Simulation summary

gaseous RuCl3I; ωB97M-V//ωB97X-D3(BJ) (remark: a ground state's spin is unsure); ground-state spin degeneracy 2S+1: 1
gaseous MoO(SiHCl2)Cl2; ωB97M-V//ωB97X-D3(BJ); ground-state spin degeneracy 2S+1: 2
gaseous Ru(NH2)2Cl4; ωB97M-V//ωB97X-D3(BJ) (remark: spin-contaminated; a species has a lower, rearranged form); ground-state spin degeneracy 2S+1: 3
gaseous CoCp(CO)(NMe3)⁺, cation of: carbonyl(cyclopentadienyl)(trimethylamine)cobalt; ωB97M-V//ωB97X-D3(BJ); spin degeneracy of the electronic ground state: 2